DFT results

NbSSe, two-dimensional (2D) nanosheet, biaxial in-plane strain ε = +1.5% / AM05 / work function: 5.72 eV
GeSc$_{2}$SeTe$_{3}$, two-dimensional (2D) nanosheet, biaxial in-plane strain ε = +0.5% / DFT-PBE (remark: doubtful) / work function: 4.61 eV
ZrSnSe$_{4}$, two-dimensional (2D) nanosheet, biaxial in-plane strain ε = +6% / PBE+rVV10L / work function: 6.17 eV
TiZrPTe2, sheet / rev-vdW-DF2 / work function: 4.55 eV
FeS, sheet / DFT (r2SCAN) / work function: 4.95 eV
NbMoSe$_{4}$, two-dimensional (2D) nanosheet / DFT-PBE / work function: 5.48 eV
hafnium ditelluride, two-dimensional (2D) nanosheet / revPBE / work function: 4.51 eV
Ge$_{4}$S$_{5}$Se$_{3}$, two-dimensional (2D) nanosheet / DFT-PBEsol (remark: doubtful) / work function: 5.62 eV
La$_{2}$TeI$_{2}$, two-dimensional (2D) nanosheet / DFT (LDA) / work function: 4.02 eV
Ga₂SSeTe, two-dimensional crystal / DFT-PBEsol (remark: doubtful) / work function: 5.17 eV
TaMoSeTe$_{3}$, two-dimensional (2D) nanosheet, uniaxial ΔL/L$_{0}$ = +0.5% along the in-plane direction orthogonal to a shortest lattice vector / DFT-PBEsol (remark: doubtful) / work function: 4.88 eV
HfPtS$_{2}$Te$_{2}$, two-dimensional (2D) nanosheet, uniaxial ΔL/L$_{0}$ = +1% along the in-plane direction orthogonal to a shortest lattice vector / optB86b-vdW (remark: doubtful) / work function: 4.65 eV
Ge$_{2}$P$_{2}$Te, two-dimensional (2D) nanosheet / DFT-PBEsol / work function: 4.98 eV
TaAsCl, two-dimensional (2D) nanosheet, uniaxial strain ε$_{xx}$ = +1.6%, x ∥ shortest lattice vector / AM05 (remark: doubtful: the cells may differ in a second way, such as a distortion that only some of them made, so their differences needn't come from the stated change) / work function: 4.96 eV
titanium ditelluride, two-dimensional (2D) nanosheet / hybrid DFT (HSE06) (remark: doubtful: this k-mesh is coarse for a metal) / work function: 4.82 eV
Mg$_{3}$CuCl$_{8}$, two-dimensional (2D) nanosheet / DFT-PBEsol / work function: 7.09 eV
ZrMo$_{2}$S$_{6}$, two-dimensional (2D) nanosheet, in the ZrSn$_{2}$S$_{6}$ lattice / optB86b-vdW / work function: 6.11 eV
Zr₂HfSnTe₈, isolated sheet, under an in-plane biaxial strain of -1.6% / DFT (LDA) / work function: 5.30 eV
silver difluoride, two-dimensional (2D) nanosheet / DFT-PBEsol / work function: 6.93 eV
VSnSe$_{4}$, two-dimensional (2D) nanosheet, uniaxial ΔL/L$_{0}$ = +1% along the in-plane direction orthogonal to a shortest lattice vector / hybrid DFT (HSE06) (remark: doubtful: this k-mesh is coarse for a metal) / work function: 5.62 eV
AsNbTe$_{4}$, two-dimensional (2D) nanosheet / DFT-PBEsol (remark: doubtful) / work function: 4.62 eV
Sn₂TeSSe₂, two-dimensional crystal, under an in-plane biaxial strain of +1.5% / DFT (r2SCAN) (remark: doubtful) / work function: 5.39 eV
NbSn$_{3}$S$_{8}$, two-dimensional (2D) nanosheet, biaxial in-plane strain ε = +1% / DFT-PBE / work function: 5.95 eV
WMoO$_{6}$, two-dimensional (2D) nanosheet, biaxial in-plane strain ε = -1.2% / DFT-PBE (remark: doubtful) / work function: 7.87 eV
vanadium(III) chloride, two-dimensional (2D) nanosheet, biaxial in-plane strain ε = +1.2% / DFT-PBE / work function: 5.88 eV
Ta$_{2}$PdS$_{6}$, two-dimensional (2D) nanosheet, biaxial in-plane strain ε = +1.6% / DFT (LDA) / work function: 5.75 eV
MoReTe$_{4}$, two-dimensional (2D) nanosheet, uniaxial Δa/a$_{0}$ = +2.4% at fixed transverse dimensions, with a the shortest lattice vector / DFT-PBEsol / work function: 4.45 eV
HfZrTaSe6, sheet, +0.75% biaxial strain in its plane / DFT-PBEsol / work function: 4.99 eV
CrAsSe$_{4}$, two-dimensional (2D) nanosheet, biaxial in-plane strain ε = +3% / DFT-PBEsol / work function: 5.67 eV
vanadium disulfide, two-dimensional (2D) nanosheet / DFT (LDA) / work function: 5.65 eV
SnSeTe, two-dimensional (2D) nanosheet, biaxial in-plane strain ε = +1.2% / DFT (LDA) (remark: doubtful) / work function: 5.28 eV
Nb3Se2S4, sheet / DFT-PBE / work function: 5.85 eV